Rh<sub>2</sub>PtNi in No. 123, point defect Fe<sub>Pt</sub>, on 1 of 8 sublattice sites | DFT-PBEsol (remark: doubtful: the average over energy may be far from the value at the Fermi level itself, and can even change the other way) | spin polarization near the Fermi level: -12.78 %
TiRhCo<sub>2</sub> in No. 123, point defect Fe<sub>Rh</sub>, on 1 of 8 sublattice sites | DFT-r2SCAN | spin polarization near the Fermi level: -81.13 % | maximum site-projected spin moment: 2.379 μ_B
Ca<sub>6</sub>VO<sub>8</sub> in No. 139, point defect v<sub>O</sub>[0] (5-fold site), supercell size: 30 atoms | DFT-HSE06 | spin polarization near the Fermi level: 99.16 % | total spin magnetic moment of the cell: 4 μ_B | maximum site-projected spin moment: 1.632 μ_B
L21 Co<sub>2</sub>FeSi, point defect W<sub>Fe</sub>, on 1 of 8 sublattice sites | DFT (LDA) (remark: doubtful) | spin polarization near the Fermi level: -54.93 %
L12 MnPd<sub>3</sub> (111) surface in No. 221, 11.1 Å thick film | DFT (LDA) | spin polarization near the Fermi level: -6.51 % | maximum site-projected spin moment: 3.926 μ_B
Co<sub>2</sub>Pt (001) surface in No. 141, 11.0 Å thick film | N12 (remark: doubtful) | spin polarization near the Fermi level: -67.80 %
Ni5Au4 in I4/mmm | DFT-PBEsol | spin polarization near the Fermi level: -41.78 % | maximum site-projected spin moment: 0.391 μ_B
FeNi<sub>5</sub> (010) surface in No. 65, 10.4 Å thick film | DFT (LDA) (remark: doubtful) | spin polarization near the Fermi level: -66.79 %